Computed values

r2SCAN+rVV10 gives the reaction O-H* + Ru(tmm)(CO)3 → O-Ru(CO)3(tmm·H)* (Ru(tmm)(CO)3 = tricarbonyl(trimethylenemethane)ruthenium) at a full inhibitor layer of acetic acid (bound by AcOH + OH* → C2H3O2* + H2O; 3.4 per nm²), less one molecule per cell, on amorphous SiO2 with 4.1 OH per 100 Å² of surface (slab cell with a surface area of 1.45 nm²) (remark: one patch of a glass that a learned potential made; the slab has a lower form) a Bader partial charge on the reacting O atom in the transition-state structure of -1.54 e, a Bader partial charge on the reacting H atom in the transition-state structure of 0.24 e, a Bader partial charge on the reacting Ru atom in the transition-state structure of 0.98 e and a Bader partial charge on the reacting C atom in the transition-state structure of -0.19 e. RPBE//r2SCAN+rVV10 predicts that the removal of one surface atom as SiBr2(g) on Si(100)-(2×1), with one H on each dimer atom, after replacing 3.4 H per nm² by Br (1.18 nm² cell) (remark: not checked against measurements; an upper bound) has a lowest removal energy found among the sites, with any ligands supplied by the surface of 4.72 eV. HSE06-D3(BJ)//r2SCAN+rVV10 gives the ligand transfer F* + AlH(CH3)2 → H* + AlF(CH3)2, which hands H to a top Hf atom (originally bonded to 5 F and 3 O) on fluorinated (-111)-oriented slab of monoclinic HfO2 with 18.3 × 10¹⁴ fluorine atoms per cm² (A = 1.31 nm² per surface cell) (remark: r2SCAN+rVV10 missed its lab check on barriers; a lower path may exist; other bonds change too; the starting site has a lower form; the surface is metastable, as it has a lower form) an E(TS) − E(adsorbed state) of 1.08 eV, an energy of the TS referenced to the separated reactants of -0.80 eV, an ETS − E_products(ads) of 1.78 eV and an overall energy barrier, desorption included (largest energy rise from any state to any later state) of 2.41 eV. LAK on r2SCAN geometries predicts that an O atom (bonded to 3 In and 1 Ga; 3.70 Å from the defect) at interstitial H (charge +1; as a hydroxyl; nearest metals Zn at 2.5 Å, In at 2.6 Å, Ga at 2.9 Å, Zn at 2.9 Å and Zn at 3.1 Å) in amorphous InGaZnO4 generated with a cooling rate of 3 K/ps (remark: such values missed their lab check; a learned potential made the glass; includes a lasting rearrangement of the glass; the sign means little, as η is near 1) has a ¹⁷O C_Q of -1.95 MHz. B2GP-PLYP-D3(BJ)//ωB97X-D3(BJ) gives the electron-impact fragmentation of AuCl(NH3) gas into the anion AuCl⁻ and the cation NH3⁺ (remark: not checked against measurements) a thermodynamic energy threshold E_thr at 0 K of 9.95 eV. r2SCAN + transition-state theory with a kT/h prefactor predicts that regular O atom near the a-Al2O3/a-InGa3Zn2O8 interface (0.3 Å into the amorphous InGa3Zn2O8 from interface 1, total charge +1, reaction: O-H → H on another O, sought towards the channel's middle) (remark: one path at one site in one model; not checked against measurements) has a log10(kf/s⁻¹) with zero-point energy correction at 125 °C of 10.3, a log10(kf/s⁻¹) with zero-point energy correction at 400 °C of 11.6, a log10 k_−1 (k_−1 in s⁻¹, reverse step, ZPE-corrected) at 125 °C of 6.0 and a log10 k_−1 (k_−1 in s⁻¹, reverse step, ZPE-corrected) at 400 °C of 9.0. RPBE + harmonic transition-state theory on rescaled rev-vdW-DF2 geometries and vibrations gives inward diffusion of P at the Al-terminated γ-TiAl(110) surface (indices of the four-atom cell, 1.5 P atoms/nm², from its most stable site on the surface to that up to 2.15 Å deep) (remark: not checked against measurements; the saddle leads to a state with a displaced host atom) a log10 k (k in s⁻¹) at 200 °C of -9.7, a log10 k (k in s⁻¹) at 300 °C of -5.8 and a log10 k (k in s⁻¹) at 400 °C of -3.2. RPBE//rev-vdW-DF2 predicts that CH2CN on the N/Ti-terminated (100) surface of TiN (remark: the same calculation in rev-vdW-DF2 missed its lab check) has a formation energy relative to CH4(g), NH3(g) and H2(g) of 3.34 eV. rev-vdW-DF2 with spin-orbit coupling predicts that a stack of α-In2Se3-type Ga2Se3 (fourfold side up), α-In2Se3-type Ga2Se3 (fourfold side down) and α-In2Se3-type Ga2Se3 (fourfold side down) (bottom to top) in AcBbA BaAcB AbBcA stacking (stacking sequence read from the bottom up, capital letters denote anions) (remark: not checked against measurements; rough, as the gap is nearly or fully closed) has a layer-projected weight of the conduction band minimum (CBM) on layer 2 from the bottom of 50 % and a layer-projected weight of the conduction band minimum (CBM) on layer 3 from the bottom of 8 %. rev-vdW-DF2 predicts that the reaction CC(C)NH2* → CCNH2* + C* on Co(0001) has a length of the breaking C-C bond at the TS of 1.99 Å, an imaginary frequency of the transition state (magnitude, rigid slab) of 364 cm-1, a net Bader charge of the adsorbate at the transition state of -0.97 e and a ZPE(TS) − ZPE(reactant state) of -0.07 eV. LAK + Landauer transport gives Mg at the Σ9 (114)[1-10] symmetric tilt grain boundary in bcc Mo (substituting for Mo, 1.19 solute atoms per nm²) (remark: the same calculation in r2SCAN missed its lab check on pure metals' clean boundaries; may not be converged) a segregation-induced change in GB specific resistance of 0.010 fΩ m², a specific resistance of 0.968 fΩ m², a R̄ of 53.4 % and a ballistic Landauer conductance per unit area of 0.5517 ×10¹⁵ S/m². r2SCAN on HSE06 geometries predicts that interstitial N in beta-Si3N4 (P63/m) (charge 0, spin 1/2, about Cs symmetry, nucleus: N with 3 Si at 1.71 to 1.74 Å, 3.7 Å from the atom with the most spin, mean of 2 alike) (remark: in a test radical the isotropic part was over 25% off the all-electron value) has a ¹⁴N Fermi contact hyperfine constant of 5.84 MHz and a ¹⁴N anisotropic hyperfine constant b (A∥ = a + 2b) of 1.40 MHz. ωB97X-D3(BJ) predicts that gaseous SiF2ClBr⁻ (doublet, anion of: bromochlorodifluorosilane) has a θ(F–Si–F) of 104 °. rev-vdW-DF2 predicts that the band of the symmetric N-C stretch of CH3 bonded to N (mixed with the rock of CH3 bonded to N; one mode per cell) at the reacting site before the step NMe2* + H* → HNMe2 (earlier: HNMe2 dissociates at a bond to H) on bare Ru(0001) (1.0 nm² cell) (remark: such values missed their lab check in r2SCAN+rVV10) has a harmonic vibrational frequency of 902 cm-1. ωB97M-V//ωB97X-D3(BJ) predicts that the gas-phase dissociative ionization e⁻ + CH2NHMe → MeN=CH2 + H⁺ + 2 e⁻ (parent molecule: methylaminomethyl radical) (remark: not checked against measurements) has a thermodynamic energy threshold E_thr at 0 K of 14.96 eV. RPBE gives W substituting for Al at the Σ3 (111)[1-10] symmetric tilt grain boundary in IrAl with the CsCl structure (1 solute atom per 0.62 nm²) (remark: not checked against measurements; the fracture surfaces are metastable) a Rice-Wang change in cleavage work per impurity atom (negative when embrittling), impurity left in place on cleavage of 1.54 eV. HSE06 hybrid DFT gives a substitutional Ce atom in cubic diamond (carbon) (remark: not converged with the cell's size; not checked against measurements) an emission linewidth at 300 K for electron capture by the +1 charge state of 0.45 eV. HSE06 ΔSCF on r2SCAN+rVV10 geometries predicts that a C atom (in C10H14IrO4; bonded to H and 2 C; C-C 1.40 Å) of the adsorbed product of the step O-H* + Ir(acac)3 → O-Ir(acac)2* + Hacac on hydroxyl-covered (0001) face of alpha-Al2O3 bearing 15.3 bridged OH groups per square nanometre (coverage = 0.73/nm2) (remark: its lab check passed, but had no case like this; the product may have lower forms) has a C 1s BE (vs. E_vac of the adsorbate-free surface, one-point calibration to experiment) of 288.68 eV. HSE06-D3(BJ)//r2SCAN+rVV10 predicts that the reaction Zn(hfac)* + F* + Hhfac(g) → Zn(hfac)2* + HF(g) at a top Zn atom (originally bonded to 5 F) on ZnF2(110) slab (A = 1.65 nm² per surface cell) (remark: not checked against measurements; a state may be metastable) has an energy of reaction for ligand uptake of 0.78 eV. r2SCAN meta-GGA gives chlorine trapped by the aluminum vacancy in ScAl (Pm-3m) (Cl adjacent to 1 Al and 4 Sc) a nearest Cl–Al separation of 2.41 Å, a nearest Cl–Sc separation of 2.48 Å and a d(Cl–V_Al) with the vacancy at the nearest ideal Al site of 1.21 Å. detailed balance with unit sticking on r2SCAN+rVV10//rev-vdW-DF2 predicts that atomic I adsorbed on Ni/Si-terminated NiSi(010) (axes b < a < c) (remark: the same calculation in rev-vdW-DF2 missed its lab check on binding energies) has a log10(kd/s⁻¹) for desorption at 200 °C of -15.7, a log10(kd/s⁻¹) for desorption at 300 °C of -10.6 and a log10(kd/s⁻¹) for desorption at 400 °C of -6.9. HSE06 on r2SCAN geometries gives an O atom (bonded to 4 In; 3.25 Å from the defect) at an O vacancy holding one H (charge +1; as H on metal; the missing O was bonded to 3 In; nearest metals In at 2.2 Å, In at 2.2 Å, In at 2.3 Å, In at 3.8 Å and In at 3.8 Å) in a-In2O3 (remark: such values missed their lab check; a learned potential made the glass) a ¹⁷O C_Q of 3.68 MHz. HSE06//r2SCAN+rVV10 predicts that a single Cu adatom on monolayer MoS2 (remark: the same calculation in r2SCAN+rVV10 missed its lab check on barriers) has a minimum activation energy for surface diffusion by hopping of 0.236 eV. ωB97X-D3(BJ) gives the transition state of the gas-phase ligand exchange AlH(CH3)2 + SiCl4 → AlH(CH3)Cl + SiCl3CH3 (singlet path) a d(Al–C) of the breaking bond of 2.04 Å, an Al-C Mayer bond order (breaking bond) of 0.70, a d(Si–Cl) of the breaking bond of 2.15 Å, a Si-Cl Mayer bond order (breaking bond) of 0.88, an Al-Cl distance (forming bond) of 2.33 Å and an Al–Cl Mayer bond order (forming bond) of 0.51.